Calculated properties

## Al2B2N3Sb (space group P3m1)
PET-OMat-S (machine-learned potential) results
volume: 11.4 A^3/atom

## HfVO4 (space group P-4m2)
WC results
maximum site-projected spin moment: 0.946 μ_B